Simulation summary

RhLaBr in No. 166; r2SCAN+rVV10; CIE 1976 lightness: 78; CIELAB a*: 2; CIE 1976 b* coordinate: 7; chroma (C*_ab): 7
V2NaO4 in No. 59; r2SCAN+U; energy separation between the spin-up and spin-down valence band maxima: 2.52 eV; energy of the other spin channel's band edge above the conduction band minimum: 0.81 eV
InRb6P3S14 in No. 15; hybrid DFT (HSE06); calculated bandgap: 3.06 eV
Y3HfIr4 in P4/mmm; DFT (r2SCAN); modulus of elasticity in shear: 48.9 GPa; Young's modulus of elasticity: 133 GPa; Poisson's ratio: 0.36; density ρ: 13.1 g/cm3; bulk modulus (K): 154 GPa; universal anisotropy index (5G_V/G_R + K_V/K_R − 6): 0.35